| Crystal | Space group | System | Theory | Result | measured |
|---|---|---|---|---|---|
| AcCuSi | P63/mmc | - | r²SCAN | D_calc 7.56 g/cc; E_hull (compound itself excluded from the hull) -40 meV/atom; cohesive energy per atom 4.62 eV/atom; Fermi-level density of states 0.28 per eV per atom | - |
| Be2CaSb2 | P-3m1 | - | HSE | computed smallest direct band-gap energy E_g,dir 1.61 eV | - |
| GeScV(001) slab | I4/mmm | - | r²SCAN | electron work function 2.85 eV | - |
| B2O6PbSr | R-3 | - | r2SCAN+rVV10 | hole effective mass in the heaviest direction 6.63 m₀; splitting between the top two valence bands at the VBM 0.48 eV; minimum energy separation to the next conduction band for states near the CBM 4.26 eV; minimum VB1–VB2 splitting over states near the VBM 0.09 eV | - |
| BaNiO6Te | P312 | - | r2SCAN+U | total magnetic moment per atom 0.00 μ_B/atom | - |
| Pb2(BF4)ClF2 | Cm | - | HSE06+D3 | total magnetic moment per atom 0.00 μ_B/atom | - |
| Si: the Si(001) surface with 1 As, 2 Cl and 2 H added, structure 9ac778 | - | - | PBEsol | total energy change from the initial state -3.82 eV | - |
| sodium zirconium chloride | R-3 | - | r2SCAN+rVV10 | ΔH_f -2.18 eV/atom | Na2ZrCl6 (P-3m1): formation enthalpy = -1835 kJ/mol, or -2.113 eV/atom (298 K) |
| CdNi2SnY4 | I4/mcm | interstitial H | BEEF-vdW | binding energy of an extra hydrogen atom to the host lattice 0.61 eV; ΔV on adding one H atom -3.0 Å³; ΔM_tot of the cell on adding one H atom 0.00 μ_B | - |
| Cu2O5Sr2 | P4/mmm | - | r²SCAN | computed E_gap 0.00 eV | - |
| IInO6Zn | P-31c | - | r2SCAN+rVV10 | computed E_gap 1.47 eV | - |
| V-phase AlSc2Si2 | - | - | r²SCAN | D_calc 3.32 g/cc; E_hull (compound itself excluded from the hull) -24 meV/atom; Fermi-level density of states 0.30 per eV per atom | - |